gaseous Y(SiH3)3 was studied in PBE0-D3(BJ), where its Y-Si bond length (central atom to ligand) equals 2.882 Å, its partial charge on the central Y from IAO population analysis equals 1.21 e and its Bader partial charge on the Y centre equals 1.81 e.